Computed values

When tetragonal ThScAs2 (P4/mmm, #123) is calculated with SCAN, the formation energy referenced to the Fm-3m phases of ThAs and ScAs is 88.36 meV/atom.
When Co2NiCu (C2/m) is calculated with DFT (LDA), the density of electronic states g(E) within roughly 0.4 eV on either side of the Fermi level is 1.156 states/eV per atom, the spin polarisation of the electronic states near the Fermi level is -58.11 % and the max. atomic spin moment m_s is 1.508 μB.
We ran DFT-PBEsol on CsCdI2Br (P4/mmm) (remark: doubtful: the cell and its end members may not have kept one structure) and found that its formation energy referenced to the Pm-3m phases of CsCdBr3 and CsCdI3 is 6.332 meV/atom.
We ran DFT (r2SCAN) on orthorhombic SiGeO4 (Pnc2, #30) and found that its mass density is 5.425 g/cc, its mean NN distance is 1.780 angstrom, its cell length a is 4.639 angstrom, its cell length b is 4.196 angstrom, its length of lattice vector c is 5.181 angstrom and its average distance between Ge and its 6 nearest neighbours is 1.880 angstrom.
When Se substituting for Sb (next to 1 Cd and 3 Sn) in CdSnSb2 (R3m) (1 in 14) is calculated with DFT (r2SCAN) (remark: doubtful: it includes the strain energy of another functional's geometry), the substitution energy is -0.04 eV.
When a Si-on-Ge substitution in tetragonal LiBe2PbGe (P4/nmm, #129) (substituted fraction x = 1/6) is calculated with WC (remark: doubtful: it includes the strain energy of another functional's geometry), the substitution energy is -0.03 eV.
When the (10-10) surface of V2C (P-3m1) (12.4 Å film) is calculated with DFT-PBEsol, the mean NN distance is 1.985 angstrom, the film thickness (nucleus to nucleus) is 11.01 angstrom and the shortest interatomic distance d_min is 1.939 angstrom.
When InGa5Te6 (Cm) is calculated with PET-OMat-S+D3(BJ) (machine-learned potential), the E_form is -0.30 eV/atom.
When an As-on-S substitution in a sheet of WSSe (substituted fraction x = 1/12) is calculated with DFT-PBE (remark: doubtful), the total magnetic moment per cell is 0.437 μB and the max. atomic spin moment m_s is 0.028 μB.
When YScGaN3 (P3m1) is calculated with TPSS, the theoretical maximum gap around the Fermi energy is 0.796 eV and the theoretical energy separation between the highest filled and lowest empty states is 0.796 eV.
We ran DFT (LDA) on high quartz (silicon(IV) oxide) and found that its theoretical VBM–CBM gap is 5.44 eV. Measurements on SiO2 (amorphous, fused silica) find a band gap of 8.9 eV.
We ran MS2 on the (110) surface of KNaLi2Te2 (Pmma) (9.3 Å film) and found that its electron affinity χ is 1.88 eV.
We ran DFT-PBEsol on the (010) face of orthorhombic AuCuSn2 (Imm2, #44) (d_slab = 10.5 Å) and found that its surface formation energy is 1.19 J/m^2.
When CdCl2-type anhydrous magnesium chloride is calculated with GLLB-SC, the directional harmonic mean hole mass ⟨1/m_h*⟩⁻¹ is 1.476 m_e.
We ran r2SCAN+D3(BJ) on the (11-20) surface of Hg4ZnSe5 (R3m) (4.3 Å film) (remark: doubtful: it includes the strain energy of another functional's geometry) and found that its surface formation energy is 0.27 J/m^2.
We ran MACE-MPA-0 (machine-learned potential) on the (10-11) face of ilmenite-type sodium metaniobate (d_slab = 13.4 Å) and found that its surface formation energy is 0.61 J/m^2.